formula & symmetry & functional & r2SCAN gap without SOC [eV] & measured \\
\hline
BaAcGaS4 & P21/m & DFT-r2SCAN & 2.22 & - \\
39H-SiC & - & DFT-r2SCAN & 2.27 & SiC (6H, P63mc): band gap = 3.02 eV (indirect) \\
Zr(BH4)4 & P-43m, #215 & DFT-r2SCAN & 5.41 & - \\
NaSrYBr6 & P-31c, #163 & DFT-r2SCAN & 4.52 & - \\
RhNbO4 & I41md, #109 & DFT-r2SCAN & 1.23 & - \\
Rb2CuRhCl6 & Fm-3m, #225 & DFT-r2SCAN & 0.58 & - \\
NaBaAgSnSe4 & I-4 & DFT-r2SCAN & 1.19 & - \\
CsLiTlSb & R3m, #160 & DFT-r2SCAN & 0.76 & - \\